First-principles data

PET-OMat-S+D3(BJ) (machine-learned potential) gives a sheet of monoclinic In2GaSe3 (space group Cm) (1 monolayer) an energy of formation of -0.43 eV per atom.
PBE+D3(BJ) gives the point defect Te_Se (q = 0) (next to 3 As and 3 Sb) in monoclinic AsSb3Se3Te3 (space group Cm) (30-atom supercell) a mean outward shift of the defect site's first shell of neighbours of 0.076 Å and a largest shift of a host atom of 0.092 Å.